According to r2SCAN, Al$_6$NaRb$_2$F$_{21}$ (No. 5) has a formation enthalpy of -3.7 eV per atom.
At the r2SCAN+U level, perovskite URbO$_3$ (for T = 300 K) shows a frequency at which the normalised accumulated lattice thermal conductivity for 100 nm crystallites reaches 50% of 120 cm^-1 and a frequency at which the normalised accumulated lattice thermal conductivity for 100 nm crystallites reaches 90% of 317 cm^-1.
At the HSE06+SOC level, CB electrons in Si$_3$As$_4$ (No. 215) shows a maximum PF/τ at 900 K with a Seebeck coefficient of at least 100 μV/K in magnitude of 38 ×10¹⁰ W/(m K² s).
At the r2SCAN level, Ta4WMo (P4/mmm) shows a temperature coefficient of resistivity at 300 K of 0.36 % per K, an electrical resistivity at 77 K of 2.1 μΩ cm, a 8 nm wire resistivity at 300 K along the best of three axes of 18 μΩ cm, a 300 K current-weighted mean free path of conduction electrons of 6.5 nm, a Drude momentum relaxation time at 300 K of 8.5 fs and an electronic contribution to the thermal conductivity at 300 K (Wiedemann–Franz law) of 57 W m-1 K-1.
According to r2SCAN+SOC, CB electrons in K$_3$Nb$_3$O$_{12}$B$_2$ (No. 157) has a Seebeck coefficient at 300 K and a carrier concentration of 1e+18 cm⁻³ of -467 μV K⁻¹, a Seebeck coefficient at 300 K and a carrier concentration of 1e+19 cm⁻³ of -273 μV K⁻¹, a Seebeck coefficient at 300 K and a carrier concentration of 1e+20 cm⁻³ of -113 μV K⁻¹ and a Seebeck coefficient at 300 K and a carrier concentration of 1e+21 cm⁻³ of -40 μV K⁻¹.
At the r2SCAN level, TaK$_3$F$_8$ (No. 186) (remark: signs depend on the cell's orientation) shows a second harmonic generation (SHG) coefficient d$_{33}$ of 0.23 pm/V and a second harmonic generation (SHG) coefficient d$_{31}$ of -0.07 pm/V.
According to r2SCAN+U, GaNiAgF$_6$ (No. 163) (for T = 600 K) has a median v$_g$ (heat carriers, highest-κ direction) of 1.5 km s⁻¹ and a median lifetime of phonons carrying heat along the best-conducting direction of 1.6 ps.
According to r2SCAN, MoZnN$_2$ (No. 186) has an average on-site force constant of Zn of 166 N/m, an average on-site force constant of Mo of 578 N/m and an average on-site force constant of N of 285 N/m.
According to r2SCAN, stannite InZn$_2$CuS$_4$ (No. 121) (for T = 600 K) has a κ$_{lat}$ (a axis) of 5.6 W m-1 K-1, a κ$_L$,b of 5.6 W m-1 K-1 and a lattice part of the thermal conductivity along c of 5.6 W m-1 K-1.
At the r2SCAN+rVV10 level, ordered Mg$_{0.5}$Zn$_{0.5}$Te (No. 26) (remark: without LO-TO splitting) shows a highest optical phonon frequency at Γ of 265 cm^-1.
According to r2SCAN, monoclinic Ti$_2$La$_2$O$_7$ (remark: without LO-TO splitting) has a highest optical phonon frequency at Γ of 795 cm^-1.
According to HSE06+SOC, CB electrons in ZnBaOTe (No. 186) has a maximum PF/τ at 300 K with a Seebeck coefficient of at least 100 μV/K in magnitude of 5.6 ×10¹⁰ W/(m K² s) and a maximum PF/τ at 600 K with a Seebeck coefficient of at least 100 μV/K in magnitude of 34 ×10¹⁰ W/(m K² s).
According to r2SCAN+rVV10 and r2SCAN, BiCaBS$_4$ (No. 12) has an α$_h$ of 2.67, a h⁺ polaron binding energy of 66 meV and an effective LO phonon energy ħω_LO of 24 meV.
At the r2SCAN level, CsPO$_2$N$_2$H$_4$ (No. 96) shows a √⟨u²⟩ per Cartesian component for Cs at 0 K of 0.049 angstrom, a √⟨u²⟩ per Cartesian component for P at 0 K of 0.051 angstrom, a √⟨u²⟩ per Cartesian component for O at 0 K of 0.072 angstrom, a √⟨u²⟩ per Cartesian component for N at 0 K of 0.073 angstrom and a √⟨u²⟩ per Cartesian component for H at 0 K of 0.138 angstrom.
At the HSE06+SOC level, InIr$_2$Nb$_2$Sb (No. 122) shows a Seebeck coefficient S$_a$ of the undoped material at 600 K of -30 μV K⁻¹, a Seebeck coefficient S$_a$ of the undoped material at 900 K of -81 μV K⁻¹, an intrinsic S$_{cc}$(600 K) of -494 μV K⁻¹ and an intrinsic S$_{cc}$(900 K) of -380 μV K⁻¹.
According to HSE06, Ge$_3$Sb$_2$O$_9$ (No. 176) has a clamped-ion dielectric permittivity ε(∞) of 3.41, a refraction index of 1.85, a birefringence Δn of 0.061, a sub-bandgap reflectance of 0.088 and a clamped-ion polarisability of 21.9 Å³ per formula unit.